Relaxed structures from a DFT study of interstitial H near the interface of SiO2 on 4H-SiC(11-20)

They can include metastable forms and reference structures, such as a clean host or a free molecule. Learned potentials proposed many of the starting structures, and made any amorphous part.

A periodic cell (C80H5O57Si106, charge -1), relaxed in r2SCAN:
248
Lattice="10.6618 0 0 0 10.0772 0 0.455 0.5969 26.1351" pbc="T T T"
C 8.102 2.126 0.523
Si 2.801 0.167 0.625
C 2.798 2.089 0.62
C 4.551 7.081 0.64
Si 6.344 7.632 0.649
C 6.42 9.528 0.607
Si 8.121 0.221 0.707
Si 4.574 5.189 0.706
C 10.05 7.232 0.726
Si 1.004 2.643 0.781
Si 6.329 2.734 0.763
C 0.932 4.541 0.778
C 6.34 4.606 0.81
Si 9.922 5.364 0.78
C 1.085 9.522 0.753
Si 1.173 7.678 0.883
Si 9.018 2.737 2.139
Si 0.128 0.178 2.221
Si 5.454 0.157 2.157
C 5.462 2.046 2.25
Si 3.696 2.677 2.193
C 3.69 4.56 2.23
C 7.275 7.115 2.206
Si 3.726 7.717 2.239
Si 9.051 7.779 2.223
C 3.682 9.622 2.188
C 9.017 9.665 2.22
C 0.112 2.061 2.264
C 9.031 4.629 2.261
Si 1.917 5.171 2.282
Si 7.254 5.232 2.302
C 1.989 7.04 2.36
Si 2.812 0.171 3.745
C 2.802 2.064 3.741
C 8.138 2.093 3.716
C 6.367 9.621 3.715
Si 8.137 0.2 3.755
Si 1.02 2.685 3.79
Si 6.358 2.687 3.778
C 1.028 4.567 3.808
C 6.359 4.577 3.803
Si 4.589 5.205 3.774
Si 9.921 5.218 3.799
C 4.623 7.104 3.76
C 9.927 7.121 3.768
Si 1.048 7.725 3.816
Si 6.391 7.737 3.756
C 1.038 9.614 3.753
Si 0.15 0.171 5.303
Si 5.481 0.169 5.281
C 0.142 2.061 5.311
C 5.478 2.062 5.308
Si 3.7 2.686 5.291
Si 9.031 2.696 5.289
C 3.704 4.576 5.306
C 9.035 4.583 5.32
Si 1.93 5.206 5.33
Si 7.259 5.211 5.329
C 1.94 7.101 5.332
C 7.27 7.107 5.294
Si 3.717 7.726 5.301
Si 9.041 7.737 5.308
C 3.706 9.615 5.281
C 9.03 9.628 5.289
Si 2.821 0.168 6.833
Si 8.15 0.174 6.838
C 2.817 2.062 6.824
C 8.147 2.068 6.83
Si 1.038 2.687 6.848
Si 4.601 5.206 6.848
C 4.608 7.1 6.827
C 9.936 7.107 6.838
Si 6.382 7.728 6.837
C 1.043 9.615 6.834
C 6.374 9.616 6.82
Si 6.371 2.687 6.852
C 1.045 4.576 6.856
C 6.375 4.576 6.855
Si 9.932 5.21 6.855
Si 1.052 7.728 6.86
C 0.154 2.063 8.37
C 5.488 2.062 8.385
Si 3.711 2.682 8.371
Si 9.041 2.687 8.385
C 3.718 4.572 8.379
C 9.048 4.577 8.381
Si 1.943 5.206 8.394
Si 7.273 5.206 8.392
C 1.947 7.101 8.381
C 7.277 7.102 8.365
Si 3.722 7.722 8.369
Si 9.052 7.73 8.381
C 3.714 9.61 8.363
C 9.041 9.619 8.37
Si 0.158 10.248 8.383
Si 5.489 10.244 8.375
C 2.825 2.053 9.889
C 8.152 2.064 9.922
Si 1.045 2.685 9.916
Si 6.38 2.682 9.939
C 1.062 4.574 9.921
C 6.391 4.572 9.924
Si 4.615 5.197 9.924
Si 9.948 5.205 9.919
C 4.623 7.091 9.885
C 9.952 7.103 9.905
Si 1.064 7.726 9.923
Si 6.397 7.724 9.909
C 1.047 9.614 9.913
C 6.38 9.613 9.907
Si 2.824 10.238 9.913
Si 8.157 10.248 9.921
C 10.819 2.077 11.427
Si 3.71 2.667 11.434
C 9.069 4.575 11.445
C 1.965 7.092 11.442
C 7.313 7.099 11.429
Si 3.738 7.704 11.421
C 3.72 9.593 11.442
C 9.042 9.624 11.45
C 5.492 2.061 11.48
Si 9.049 2.681 11.478
C 3.731 4.551 11.455
Si 1.961 5.196 11.471
Si 7.293 5.199 11.461
Si 9.085 7.738 11.453
Si 5.483 10.247 11.456
Si 10.823 10.262 11.466
C 2.776 2.018 12.896
C 4.685 7.023 12.889
Si 6.423 7.733 12.948
C 8.152 2.065 13.041
Si 1.028 2.672 13.023
C 1.113 4.597 13.023
C 6.414 4.563 13.012
Si 4.633 5.144 13.009
Si 9.991 5.224 12.964
C 9.988 7.112 12.98
Si 1.106 7.736 12.997
C 1.045 9.602 12.991
C 6.35 9.625 12.982
Si 2.797 10.218 12.98
Si 8.137 10.25 13.003
Si 6.397 2.677 13.052
C 10.82 2.013 14.446
Si 3.59 2.571 14.431
Si 3.878 7.653 14.388
Si 9.168 2.717 14.52
C 9.089 4.614 14.469
Si 7.344 5.282 14.483
C 7.311 7.15 14.488
C 2.096 7.168 14.52
Si 9.073 7.723 14.511
C 3.753 9.495 14.472
C 9.044 9.57 14.467
Si 10.757 10.293 14.495
C 5.389 2.021 14.563
C 3.756 4.474 14.605
Si 2.001 5.277 14.596
Si 5.481 10.202 14.573
H 8.554 9.938 15.377
H 2.929 2.049 15.642
O 4.788 7.225 15.715
O 0.967 4.968 15.83
O 6.48 4.985 15.839
O 9.781 6.952 15.818
O 3.099 9.433 15.805
O 6.223 9.437 15.833
O 0.599 9.457 15.836
O 5.516 2.661 15.883
Si 10.032 5.33 15.903
Si 6.322 7.788 15.944
Si 1.795 8.385 15.932
O 8.534 2.403 16.022
Si 5.043 4.252 15.997
H 0.593 2.17 16.514
O 9.481 4.607 17.24
Si 9.388 2.965 17.298
O 1.674 7.562 17.315
O 10.856 2.293 17.401
O 6.931 7.429 17.411
O 4.497 4.572 17.476
O 8.607 2.608 18.646
Si 1.75 7.746 18.908
Si 7.172 8.054 18.889
O 8.621 8.783 18.929
Si 4.587 4.198 19.034
O 3.324 8.017 19.178
O 5.884 9.006 19.162
O 3.809 2.832 19.297
O 0.649 8.867 19.323
O 6.119 4.027 19.514
O 3.751 10.428 19.555
O 1.45 6.419 19.8
Si 4.412 9.006 19.823
O 3.853 5.329 19.915
Si 9.846 9.228 19.906
Si 9.043 2.174 20.119
O 7.204 6.995 20.108
O 9.686 0.719 20.165
Si 3.232 1.681 20.234
O 1.635 1.843 20.305
O 10.119 3.184 20.791
Si 2.514 5.649 20.762
O 7.648 2.275 20.933
Si 6.758 3.621 20.948
Si 0.96 2.924 21.293
O 1.79 4.317 21.313
O 7.671 4.842 21.448
O 9.741 8.556 21.369
O 4.538 8.658 21.398
Si 7.177 6.361 21.592
O 3.692 1.684 21.785
O 5.571 3.412 22.005
O 3.02 6.563 22.016
O 5.674 6.425 22.189
Si 4.382 7.377 22.372
Si 4.882 2.162 22.739
O 8.162 7.042 22.676
O 1.011 2.306 22.807
Si 9.005 8.411 22.786
O 5.884 0.938 22.982
O 7.983 9.607 23.13
Si 7.176 0.684 23.915
O 8.067 2.039 23.949
O 4.371 7.913 23.894
O 10.143 8.314 23.943
O 10.032 3.787 24.052
O 4.366 2.694 24.156
Si 0.849 3.151 24.169
O 2.199 4.062 24.358
O 7.589 4.575 24.435
Si 8.639 3.316 24.753
Si 3.59 3.655 25.164
O 7.449 7.426 25.45
Si 3.954 8.36 25.373
Si 10.31 8.992 25.393
O 6.469 10.475 25.376
O 4.336 5.065 25.518
Si 7.77 5.805 25.503
O 0.977 9.965 25.522
O 3.867 9.998 25.484
O 9.157 10.126 25.522
O 0.755 2.464 25.639
H 6.017 2.898 25.728
O 9.379 5.662 25.677
O 2.469 7.747 25.7
H 1.909 5.53 26.04

A periodic cell (C80H5O57Si106, net moment 1 μB), relaxed in r2SCAN:
248
Lattice="10.6618 0 0 0 10.0772 0 0.455 0.5969 26.1351" pbc="T T T"
C 8.101 2.124 0.519
Si 2.799 0.166 0.621
C 2.796 2.087 0.617
C 4.55 7.08 0.638
Si 6.342 7.631 0.643
C 6.418 9.527 0.601
Si 8.119 0.22 0.701
Si 4.572 5.187 0.701
C 10.049 7.23 0.724
Si 1.001 2.641 0.776
Si 6.327 2.733 0.759
C 0.93 4.539 0.774
C 6.338 4.605 0.806
Si 9.921 5.362 0.775
C 1.084 9.52 0.75
Si 1.172 7.676 0.88
Si 9.017 2.736 2.132
Si 0.126 0.177 2.216
Si 5.452 0.156 2.151
C 5.461 2.044 2.247
Si 3.694 2.676 2.187
C 3.688 4.559 2.227
C 7.273 7.114 2.203
Si 3.724 7.716 2.235
Si 9.049 7.778 2.218
C 3.68 9.62 2.186
C 9.015 9.664 2.217
C 0.11 2.06 2.262
C 9.03 4.628 2.258
Si 1.916 5.169 2.276
Si 7.253 5.231 2.296
C 1.988 7.038 2.358
Si 2.811 0.17 3.739
Si 8.135 0.199 3.748
C 2.801 2.062 3.738
C 8.137 2.092 3.714
Si 6.389 7.736 3.749
C 6.366 9.62 3.712
Si 1.019 2.684 3.784
Si 6.357 2.686 3.772
C 1.026 4.565 3.805
C 6.358 4.576 3.801
Si 4.588 5.204 3.767
Si 9.92 5.217 3.793
C 4.622 7.102 3.758
C 9.925 7.119 3.766
Si 1.046 7.723 3.81
C 1.037 9.612 3.751
Si 0.148 0.169 5.296
Si 5.479 0.168 5.274
C 0.141 2.059 5.311
C 5.478 2.061 5.306
Si 3.7 2.684 5.284
Si 9.03 2.695 5.282
C 3.703 4.575 5.303
C 9.034 4.582 5.318
Si 1.929 5.205 5.323
Si 7.258 5.209 5.321
C 1.938 7.1 5.33
C 7.269 7.106 5.292
Si 3.716 7.725 5.293
Si 9.039 7.736 5.301
C 3.705 9.613 5.279
C 9.029 9.627 5.287
Si 2.821 0.166 6.824
Si 8.149 0.172 6.83
C 2.817 2.06 6.823
C 8.147 2.066 6.829
Si 1.039 2.685 6.84
Si 6.371 2.685 6.844
Si 4.601 5.205 6.839
Si 9.932 5.208 6.847
C 4.607 7.099 6.824
C 9.935 7.105 6.836
Si 6.381 7.727 6.828
C 1.043 9.614 6.834
C 6.373 9.615 6.818
C 1.045 4.574 6.854
C 6.375 4.575 6.853
Si 1.051 7.726 6.852
C 0.154 2.061 8.373
C 5.489 2.06 8.384
Si 3.712 2.681 8.361
Si 9.04 2.686 8.376
C 3.718 4.57 8.377
C 9.048 4.574 8.38
Si 1.944 5.205 8.384
Si 7.273 5.205 8.383
C 1.947 7.099 8.379
C 7.277 7.1 8.364
Si 3.723 7.721 8.36
Si 9.051 7.727 8.373
C 3.713 9.608 8.362
C 9.041 9.616 8.369
Si 0.157 10.245 8.374
Si 5.489 10.242 8.366
C 2.827 2.052 9.888
C 8.152 2.061 9.922
Si 1.05 2.685 9.902
Si 6.38 2.681 9.929
C 1.062 4.573 9.92
C 6.392 4.57 9.922
Si 4.617 5.197 9.913
Si 9.947 5.203 9.91
C 4.623 7.09 9.883
C 9.952 7.1 9.904
Si 1.064 7.722 9.914
Si 6.396 7.722 9.9
C 1.048 9.612 9.912
C 6.379 9.611 9.906
Si 2.826 10.235 9.903
Si 8.155 10.244 9.911
C 10.812 2.07 11.43
Si 3.719 2.669 11.418
C 9.068 4.571 11.446
C 1.966 7.093 11.44
C 7.311 7.097 11.429
Si 3.741 7.703 11.414
Si 9.082 7.731 11.444
C 3.72 9.592 11.441
C 9.042 9.62 11.449
Si 5.485 10.244 11.448
C 5.497 2.058 11.479
Si 9.041 2.683 11.466
C 3.734 4.552 11.452
Si 1.968 5.202 11.455
Si 7.29 5.199 11.454
Si 10.821 10.248 11.452
C 2.784 2.019 12.888
C 4.683 7.023 12.889
Si 6.421 7.73 12.944
C 8.153 2.056 13.043
Si 1.069 2.709 12.952
Si 6.384 2.678 13.049
C 1.118 4.605 13.019
C 6.416 4.561 13.012
Si 4.634 5.145 13.003
Si 9.986 5.221 12.958
C 9.987 7.104 12.981
Si 1.107 7.723 12.991
C 1.045 9.596 12.99
C 6.35 9.623 12.983
Si 2.806 10.215 12.973
Si 8.133 10.234 12.994
C 10.754 1.984 14.327
Si 3.591 2.58 14.427
Si 3.88 7.654 14.386
Si 9.096 2.747 14.519
C 9.081 4.617 14.478
Si 7.328 5.288 14.485
C 7.304 7.15 14.492
C 2.091 7.176 14.526
Si 9.066 7.701 14.509
C 3.754 9.497 14.469
C 9.044 9.555 14.467
Si 10.757 10.221 14.485
C 5.382 2.02 14.565
C 3.759 4.478 14.602
Si 2.013 5.284 14.595
Si 5.482 10.2 14.572
H 8.557 9.927 15.377
H 2.867 2.067 15.612
O 4.785 7.229 15.715
O 0.969 4.943 15.808
O 6.481 4.975 15.844
O 9.789 6.944 15.819
O 3.102 9.442 15.804
O 6.227 9.44 15.831
O 5.505 2.658 15.886
Si 10.043 5.324 15.91
Si 1.807 8.389 15.946
O 0.624 9.515 15.874
O 8.577 2.37 16.035
Si 5.038 4.252 16.008
Si 6.318 7.791 15.955
H 0.43 1.432 17.325
Si 9.407 2.954 17.321
O 9.526 4.582 17.251
O 1.656 7.565 17.316
O 10.925 2.378 17.361
O 6.932 7.426 17.412
O 4.485 4.571 17.479
O 8.594 2.567 18.633
Si 1.743 7.749 18.917
Si 7.164 8.049 18.898
O 8.617 8.776 18.927
Si 4.579 4.2 19.042
O 3.318 8.022 19.16
O 5.876 9.003 19.157
O 3.812 2.829 19.302
O 0.638 8.879 19.305
O 6.116 4.036 19.507
O 3.739 10.427 19.548
O 1.439 6.427 19.806
Si 4.404 9.007 19.823
O 3.837 5.333 19.91
Si 9.836 9.215 19.917
O 9.682 0.713 20.148
Si 9.027 2.164 20.127
O 7.201 6.987 20.109
Si 3.23 1.68 20.241
O 1.629 1.848 20.289
O 10.109 3.179 20.771
Si 2.503 5.65 20.768
O 7.63 2.272 20.925
Si 6.742 3.622 20.948
Si 0.949 2.921 21.289
O 1.775 4.316 21.304
O 9.742 8.547 21.374
O 4.524 8.653 21.393
O 7.661 4.836 21.451
Si 7.169 6.356 21.598
O 3.678 1.67 21.791
O 5.545 3.406 21.989
O 3.01 6.562 22.018
O 5.664 6.422 22.184
Si 4.374 7.375 22.375
Si 4.874 2.154 22.74
O 8.157 7.038 22.676
O 0.999 2.302 22.798
Si 9.001 8.406 22.794
O 5.885 0.937 22.973
O 7.983 9.607 23.122
Si 7.174 0.684 23.912
O 8.065 2.039 23.941
O 4.37 7.914 23.892
O 10.142 8.308 23.944
O 10.03 3.785 24.045
O 4.368 2.69 24.157
Si 0.845 3.146 24.165
O 2.199 4.054 24.348
O 7.587 4.574 24.43
Si 8.637 3.315 24.748
Si 3.587 3.653 25.161
O 7.448 7.425 25.445
Si 3.952 8.361 25.372
Si 10.308 8.991 25.393
O 6.467 10.474 25.371
O 4.332 5.064 25.514
Si 7.768 5.803 25.499
O 0.975 9.964 25.52
O 3.866 9.998 25.481
O 9.155 10.124 25.517
O 0.751 2.461 25.636
H 6.015 2.894 25.726
O 9.377 5.659 25.673
O 2.467 7.745 25.698
H 1.908 5.528 26.035

A periodic cell (C80H5O57Si106, charge -1), relaxed in r2SCAN:
248
Lattice="10.6618 0 0 0 10.0772 0 0.455 0.5969 26.1351" pbc="T T T"
C 8.1 2.127 0.52
Si 2.8 0.167 0.626
C 2.794 2.09 0.62
C 4.551 7.082 0.638
Si 6.344 7.633 0.648
C 6.417 9.529 0.604
Si 8.119 0.222 0.705
Si 4.572 5.189 0.705
C 10.048 7.233 0.721
Si 1 2.642 0.779
Si 6.326 2.735 0.763
C 0.93 4.54 0.775
C 6.339 4.607 0.809
Si 9.921 5.364 0.778
C 1.083 9.522 0.751
Si 1.172 7.678 0.882
Si 9.017 2.738 2.139
Si 0.127 0.178 2.22
Si 5.453 0.157 2.157
C 5.461 2.046 2.248
Si 3.694 2.677 2.193
C 3.69 4.56 2.228
C 7.275 7.116 2.204
Si 3.726 7.717 2.239
Si 9.051 7.779 2.222
C 3.682 9.622 2.187
C 9.016 9.666 2.217
C 0.11 2.061 2.262
C 9.031 4.629 2.259
Si 1.917 5.17 2.281
Si 7.254 5.232 2.301
C 1.989 7.04 2.357
Si 2.813 0.171 3.745
C 2.803 2.063 3.739
C 8.139 2.093 3.714
C 6.368 9.621 3.713
Si 8.138 0.2 3.755
Si 1.021 2.684 3.788
Si 6.359 2.686 3.778
C 1.029 4.566 3.805
C 6.36 4.577 3.802
Si 4.59 5.205 3.773
Si 9.922 5.218 3.798
C 4.624 7.103 3.758
C 9.927 7.12 3.766
Si 1.049 7.724 3.815
Si 6.392 7.737 3.755
C 1.039 9.613 3.75
Si 0.152 0.17 5.302
Si 5.483 0.168 5.282
C 0.144 2.06 5.307
C 5.48 2.062 5.307
Si 3.702 2.684 5.291
Si 9.033 2.695 5.289
C 3.706 4.575 5.304
C 9.037 4.582 5.319
Si 1.932 5.205 5.329
Si 7.261 5.21 5.329
C 1.942 7.1 5.329
C 7.272 7.106 5.292
Si 3.719 7.725 5.3
Si 9.043 7.736 5.308
C 3.708 9.613 5.279
C 9.032 9.627 5.287
Si 2.824 0.166 6.833
Si 8.154 0.172 6.84
C 2.821 2.061 6.822
C 8.15 2.066 6.829
Si 1.042 2.685 6.844
Si 4.605 5.204 6.847
C 4.612 7.099 6.824
C 9.939 7.106 6.836
Si 6.385 7.727 6.837
C 1.047 9.614 6.832
C 6.377 9.614 6.819
Si 6.375 2.685 6.852
C 1.049 4.574 6.853
C 6.379 4.575 6.854
Si 9.936 5.208 6.856
Si 1.055 7.727 6.86
C 0.158 2.061 8.363
C 5.493 2.059 8.384
Si 3.716 2.68 8.37
Si 9.046 2.685 8.386
C 3.723 4.569 8.377
C 9.053 4.574 8.381
Si 1.947 5.205 8.393
Si 7.278 5.204 8.392
C 1.952 7.099 8.378
C 7.282 7.1 8.364
Si 3.727 7.72 8.368
Si 9.057 7.728 8.383
C 3.719 9.608 8.362
C 9.046 9.616 8.37
Si 0.163 10.246 8.383
Si 5.494 10.242 8.376
C 2.83 2.05 9.885
C 8.158 2.061 9.924
Si 1.05 2.682 9.908
Si 6.386 2.679 9.94
C 1.068 4.572 9.917
C 6.397 4.569 9.924
Si 4.622 5.194 9.923
Si 9.954 5.201 9.921
C 4.629 7.088 9.883
C 9.958 7.1 9.906
Si 1.07 7.724 9.923
Si 6.403 7.721 9.909
C 1.052 9.611 9.911
C 6.386 9.61 9.907
Si 2.829 10.235 9.912
Si 8.164 10.245 9.925
C 10.826 2.074 11.412
Si 3.717 2.663 11.431
C 9.076 4.57 11.449
C 1.972 7.089 11.439
C 7.32 7.096 11.429
Si 3.744 7.701 11.42
C 3.727 9.589 11.44
C 5.499 2.058 11.478
Si 9.057 2.675 11.484
C 3.739 4.548 11.452
Si 1.967 5.194 11.467
Si 7.301 5.195 11.463
Si 9.092 7.735 11.457
C 9.049 9.621 11.453
Si 5.49 10.244 11.456
Si 10.831 10.26 11.469
C 2.786 2.014 12.889
C 4.693 7.019 12.886
Si 6.431 7.73 12.948
Si 1.036 2.667 13.008
C 1.121 4.593 13.018
C 6.423 4.559 13.014
Si 4.641 5.139 13.006
Si 9.999 5.216 12.97
C 9.995 7.104 12.985
Si 1.113 7.733 12.996
C 1.053 9.596 12.991
C 6.358 9.621 12.983
Si 2.802 10.215 12.979
Si 8.147 10.246 13.011
C 8.156 2.062 13.051
Si 6.403 2.672 13.054
C 10.824 2.004 14.403
Si 3.588 2.565 14.431
Si 3.884 7.649 14.384
Si 9.195 2.706 14.529
C 9.098 4.603 14.481
Si 7.354 5.276 14.486
C 7.32 7.144 14.49
C 2.104 7.161 14.517
Si 9.084 7.716 14.52
C 3.76 9.491 14.471
C 9.055 9.563 14.475
Si 10.769 10.3 14.502
C 5.39 2.017 14.563
C 3.766 4.469 14.598
Si 2.013 5.27 14.588
Si 5.486 10.199 14.571
H 8.564 9.931 15.384
H 2.919 2.051 15.641
O 4.794 7.219 15.711
O 0.991 4.966 15.829
O 6.49 4.981 15.844
O 9.784 6.933 15.829
O 0.603 9.445 15.835
O 3.108 9.424 15.806
O 6.227 9.433 15.834
O 5.528 2.659 15.882
Si 10.055 5.311 15.906
Si 6.325 7.785 15.939
Si 1.801 8.38 15.925
Si 5.05 4.249 15.989
O 8.609 2.366 16.05
Si 9.415 2.938 17.34
O 9.553 4.572 17.258
O 1.673 7.561 17.314
O 6.922 7.429 17.414
O 10.845 2.192 17.488
O 4.498 4.579 17.468
H 0.694 2.22 18.302
O 8.54 2.649 18.66
Si 1.731 7.762 18.902
Si 7.155 8.064 18.884
O 8.6 8.803 18.928
Si 4.58 4.217 19.024
O 3.304 8.027 19.19
O 5.865 9.015 19.161
O 3.821 2.837 19.285
O 0.632 8.891 19.31
O 6.105 4.059 19.528
O 3.719 10.435 19.564
O 1.423 6.443 19.806
Si 4.395 9.016 19.825
O 3.819 5.334 19.901
Si 9.828 9.249 19.896
O 9.672 0.748 20.137
Si 8.996 2.192 20.122
O 7.197 7.005 20.105
Si 3.229 1.704 20.23
O 1.621 1.91 20.25
O 10.097 3.197 20.773
Si 2.494 5.674 20.759
O 7.617 2.286 20.957
Si 6.734 3.64 20.961
Si 0.936 2.954 21.291
O 1.76 4.347 21.317
O 9.731 8.593 21.366
O 4.527 8.676 21.402
O 7.658 4.853 21.46
Si 7.17 6.376 21.59
O 3.657 1.706 21.786
O 5.539 3.426 22.009
O 3.013 6.579 22.011
O 5.665 6.44 22.182
Si 4.375 7.392 22.372
Si 4.86 2.169 22.741
O 8.162 7.057 22.666
O 1.002 2.313 22.79
Si 8.997 8.429 22.783
O 5.865 0.946 22.975
O 7.966 9.616 23.126
Si 7.157 0.693 23.912
O 8.05 2.046 23.945
O 4.368 7.919 23.894
O 10.138 8.327 23.936
O 10.025 3.779 24.043
O 4.353 2.688 24.163
Si 0.845 3.15 24.164
O 2.195 4.06 24.349
O 7.587 4.579 24.432
Si 8.632 3.317 24.752
Si 3.582 3.657 25.168
O 7.45 7.427 25.447
Si 3.952 8.363 25.375
Si 10.307 8.996 25.392
O 6.461 10.478 25.374
O 4.332 5.067 25.516
Si 7.769 5.806 25.504
O 0.976 9.967 25.519
O 3.864 10 25.483
O 9.155 10.13 25.518
O 0.754 2.463 25.633
H 6.015 2.902 25.727
O 9.38 5.659 25.674
O 2.467 7.747 25.697
H 1.908 5.531 26.037

A periodic cell (C80H5O57Si106, charge -1), relaxed in r2SCAN:
248
Lattice="10.6618 0 0 0 10.0772 0 0.455 0.5969 26.1351" pbc="T T T"
C 8.096 2.111 0.516
Si 2.8 0.147 0.608
C 2.82 2.073 0.572
C 6.409 9.518 0.618
Si 8.11 0.209 0.713
Si 4.565 5.188 0.722
C 4.545 7.075 0.663
C 10.041 7.218 0.739
Si 6.335 7.622 0.662
C 1.078 9.509 0.745
Si 1.013 2.628 0.756
Si 6.323 2.722 0.765
C 0.925 4.526 0.766
C 6.33 4.594 0.808
Si 9.912 5.348 0.778
Si 1.166 7.665 0.884
Si 9.014 2.727 2.131
Si 5.44 0.147 2.162
Si 0.119 0.169 2.216
C 0.113 2.053 2.248
Si 3.69 2.665 2.179
C 3.677 4.549 2.235
C 7.263 7.106 2.216
Si 9.039 7.769 2.232
C 3.666 9.614 2.186
C 9.007 9.656 2.223
C 5.454 2.036 2.251
C 9.02 4.618 2.259
Si 1.903 5.159 2.28
Si 7.242 5.222 2.303
Si 3.711 7.711 2.25
C 1.975 7.03 2.363
Si 2.793 0.165 3.743
C 2.786 2.058 3.73
C 8.126 2.086 3.71
C 6.35 9.614 3.719
Si 8.121 0.193 3.755
Si 1.004 2.678 3.786
Si 6.343 2.681 3.779
C 1.009 4.559 3.806
C 6.342 4.571 3.804
Si 4.57 5.197 3.78
Si 9.903 5.211 3.8
C 4.604 7.098 3.77
C 9.908 7.113 3.776
Si 1.029 7.717 3.817
Si 6.372 7.73 3.763
C 1.02 9.607 3.752
Si 0.127 0.167 5.303
Si 5.457 0.166 5.283
C 0.121 2.058 5.312
C 5.456 2.059 5.306
Si 3.677 2.682 5.289
Si 9.009 2.692 5.287
C 3.68 4.573 5.31
C 9.011 4.579 5.32
Si 1.905 5.202 5.333
Si 7.235 5.207 5.333
C 1.915 7.098 5.333
C 7.246 7.104 5.302
Si 3.692 7.723 5.308
Si 9.017 7.733 5.314
C 3.681 9.612 5.283
C 9.007 9.624 5.291
Si 2.792 0.167 6.835
Si 8.121 0.172 6.838
C 2.788 2.062 6.824
C 8.118 2.066 6.826
C 4.578 7.101 6.837
C 9.907 7.106 6.843
Si 6.352 7.727 6.843
C 1.014 9.616 6.837
C 6.345 9.616 6.823
Si 1.01 2.686 6.856
Si 6.341 2.687 6.852
C 1.015 4.574 6.858
C 6.346 4.576 6.857
Si 4.571 5.206 6.855
Si 9.903 5.209 6.858
Si 1.023 7.726 6.86
C 5.451 2.064 8.383
C 10.781 2.066 8.389
Si 3.673 2.688 8.375
Si 9.006 2.691 8.381
C 3.683 4.576 8.384
C 9.012 4.578 8.381
Si 1.907 5.208 8.399
Si 7.237 5.21 8.396
C 1.913 7.103 8.375
C 7.242 7.105 8.373
Si 3.688 7.724 8.382
Si 9.018 7.729 8.386
C 3.679 9.614 8.369
C 9.008 9.619 8.37
Si 5.455 10.246 8.376
Si 10.786 10.249 8.386
C 2.781 2.062 9.897
C 8.111 2.065 9.912
Si 1.005 2.691 9.944
Si 6.336 2.691 9.935
C 1.022 4.577 9.928
C 6.35 4.579 9.927
Si 4.573 5.211 9.933
Si 9.91 5.21 9.92
C 4.582 7.103 9.903
C 9.915 7.105 9.907
Si 1.028 7.728 9.919
Si 6.356 7.728 9.919
C 1.011 9.621 9.915
C 6.341 9.619 9.909
Si 2.788 10.244 9.921
Si 8.119 10.247 9.918
Si 3.66 2.693 11.438
C 9.023 4.578 11.443
C 1.91 7.113 11.422
C 7.274 7.108 11.435
C 9.008 9.62 11.443
C 5.436 2.072 11.472
C 10.763 2.069 11.487
Si 8.997 2.692 11.455
C 3.688 4.577 11.464
Si 1.916 5.226 11.478
Si 7.249 5.213 11.465
Si 3.688 7.712 11.455
Si 9.047 7.731 11.461
C 3.675 9.607 11.454
Si 10.784 10.248 11.47
Si 5.44 10.254 11.455
C 2.725 2.04 12.906
C 4.647 7.08 12.938
C 8.076 2.052 12.985
Si 1.005 2.732 13.035
Si 6.32 2.699 13.033
C 1.055 4.597 13.017
C 6.369 4.585 13.016
Si 4.583 5.2 13.022
Si 9.944 5.231 12.964
C 9.941 7.109 12.992
Si 1.087 7.718 13.045
Si 6.375 7.745 12.959
C 0.999 9.615 13
C 6.329 9.636 12.97
Si 2.756 10.235 12.992
Si 8.099 10.227 12.986
Si 3.558 2.617 14.426
Si 8.964 2.749 14.428
C 2.088 7.102 14.39
C 10.701 2.061 14.543
C 9.025 4.621 14.476
Si 7.281 5.316 14.498
C 7.257 7.173 14.507
Si 3.745 7.685 14.464
Si 9.032 7.696 14.534
C 3.725 9.556 14.474
C 9.012 9.553 14.47
Si 5.461 10.221 14.544
Si 10.71 10.244 14.486
C 5.343 2.037 14.557
C 3.731 4.495 14.58
Si 1.989 5.341 14.554
H 8.518 9.938 15.368
H 2.839 2.169 15.627
O 0.966 5.032 15.803
O 4.726 7.304 15.779
O 6.207 9.481 15.816
O 3.235 9.838 15.825
O 5.485 2.693 15.866
O 6.423 5.019 15.862
Si 10.035 5.321 15.907
O 9.678 6.92 15.873
O 0.59 9.726 15.914
O 8.451 2.339 15.955
O 0.338 2.442 15.956
Si 4.98 4.282 15.97
Si 6.27 7.832 15.966
Si 1.943 9.454 16.726
Si 9.695 2.806 16.916
O 9.613 4.419 17.214
O 4.361 4.589 17.427
O 6.923 7.508 17.437
O 1.803 7.95 17.385
H 2.06 10.407 17.829
O 9.706 2.042 18.315
Si 7.184 8.11 18.922
Si 4.589 4.22 18.965
Si 1.807 7.806 18.988
O 8.65 8.823 18.989
O 5.906 9.081 19.199
O 4.082 2.727 19.251
O 6.155 4.296 19.34
O 3.382 7.973 19.378
O 0.678 8.86 19.513
O 1.459 6.402 19.736
O 3.737 10.383 19.773
Si 9.34 2.084 19.88
O 3.781 5.207 19.934
Si 4.481 8.996 19.952
Si 9.849 9.174 20.042
O 7.788 2.418 20.133
O 1.745 2.021 20.227
O 7.183 7.066 20.16
Si 3.332 1.746 20.261
O 9.709 0.641 20.462
Si 6.916 3.673 20.624
O 10.179 3.188 20.707
Si 2.489 5.673 20.766
Si 0.998 2.981 21.293
O 7.783 4.844 21.308
O 1.72 4.417 21.42
O 9.675 8.382 21.428
O 4.725 8.613 21.501
Si 7.176 6.309 21.588
O 5.863 3.232 21.747
O 3.705 1.88 21.827
O 3.032 6.608 21.986
O 5.659 6.262 22.175
Si 4.439 7.305 22.405
Si 5.017 2.242 22.672
O 1.005 2.29 22.771
O 8.076 6.967 22.764
Si 8.944 8.325 22.85
O 5.875 0.928 22.996
O 7.948 9.552 23.158
Si 7.166 0.658 23.929
O 8.068 2.013 23.926
O 4.416 7.811 23.937
O 4.574 2.945 24.044
O 10.036 3.76 24.043
O 10.102 8.254 23.985
Si 0.856 3.12 24.149
O 2.225 4.005 24.327
O 7.587 4.55 24.431
Si 8.638 3.291 24.742
Si 3.638 3.671 25.122
Si 3.957 8.325 25.384
Si 10.29 8.97 25.412
O 6.458 10.477 25.39
O 4.299 5.104 25.538
Si 7.76 5.788 25.498
O 7.44 7.414 25.464
O 0.96 9.942 25.517
O 3.863 9.967 25.468
O 9.142 10.11 25.527
O 0.759 2.44 25.622
H 6.01 2.882 25.737
O 9.371 5.648 25.672
O 2.463 7.729 25.702
H 1.905 5.523 26.032
